DFT results

MoC in P-6m2, dissolved Bi, rich limits set by the pure elements or spontaneous vacancies, ignoring other compounds by RPBE on r2SCAN geometries (remark: the same calculation in r2SCAN missed its lab check; this route is in doubt) -> equilibrium activation energy of diffusion by Mo vacancies, from its most stable site (Mo-rich) 7.68 eV, equilibrium activation energy of diffusion by Mo vacancies, from its most stable site (C-rich) 7.31 eV
cubic trimolybdenum silicide (Mo₃Si) in Pm3̄n, Au dissolved, chemical potentials bounded by the elemental phases or spontaneous vacancy formation, competing compounds not considered by RPBE on r2SCAN geometries (remark: the same calculation in r2SCAN missed its lab check; this route is in doubt) -> equilibrium activation energy of diffusion by Mo vacancies, from its most stable site (Mo-rich) 5.51 eV, equilibrium activation energy of diffusion by Mo vacancies, from its most stable site (Si-rich) 3.47 eV
Mo3Al in Pm-3n, dissolved Cu, rich limits set by the pure elements or spontaneous vacancies, ignoring other compounds by RPBE on r2SCAN geometries (remark: the same calculation in r2SCAN missed its lab check; this route is in doubt) -> equilibrium activation energy of diffusion by Mo vacancies, from its most stable site (Mo-rich) 6.53 eV, equilibrium activation energy of diffusion by Mo vacancies, from its most stable site (Al-rich) 5.00 eV